Heusler AlNi₂Sc, (110) facet, 8.5 Å film / r2SCAN+rVV10 / calculated electronic band gap 0.00 eV